{"formula": "monoclinic Co2NiPt3Si6", "sg": "Pm", "xc": "BEEF-vdW", "computed bandgap [eV]": 0.00}
{"formula": "tetragonal Sc3RhNi2", "sg": "P4/mmm", "xc": "PET-OMat-S (machine-learned potential)", "formation enthalpy [eV per atom]": -0.66}
{"formula": "orthorhombic CoTeO3", "sg": "Pnma", "xc": "DFT-PBEsol", "remark": "not the ground state", "formation enthalpy [eV per atom]": -0.86}
{"formula": "Zr4N3", "sg": "C2/m", "case": "neutral H interstitial, 42-atom cell, Zr-rich", "xc": "AM05", "remark": "doubtful: it includes the strain energy of another functional's geometry", "formation energy [eV]": -0.76}